Q: What does r²SCAN give for the (20-1) surface of ScZr4N (C2/c)?
A: The γ_surf is 1.85 J m⁻².

Q: What does r2SCAN+D4 give for Bi8S3 (R-3m)?
A: The crystal density is 8.57 g/cm3, the energy above the lowest-energy combination of other phases is 37 meV/atom and the density of states at the Fermi level is 0.06 per eV per atom.

Q: What does r2SCAN+DMFT at 600 K with a fixed double counting give for VFe3Al2 (P-3m1, No. 164) (double counting: fixed, bands: r2scan, kelvin: 600)?
A: The relative change in resistivity for a tenfold reduction in the assumed scattering rate is 74 %.

Task: estimate the r²SCAN result for Be2SeS (P-4m2).
Answer: formation energy -1.06 eV/atom

Q: What does r²SCAN give for tapiolite-(Mn) (MnTa2O6)?
A: The magnetization M is 0.00 μ_B/atom.

Q: What does r2SCAN+rVV10 give for LaZnPO (P4/nmm, No. 129)?
A: The crystal density is 5.84 g/cm3, the energy above the lowest-energy combination of other phases is -113 meV/atom and the cohesive energy (E_coh) is 5.19 eV/atom.

Q: What does r²SCAN give for 9R-BaMnO3 (R-3m)?
A: The G is 69 GPa and the elastic modulus (E) is 173 GPa.

Q: What does r²SCAN give for the (201) surface of TiTcB2 (Pnma)?
A: The γ_surf is 2.94 J m⁻².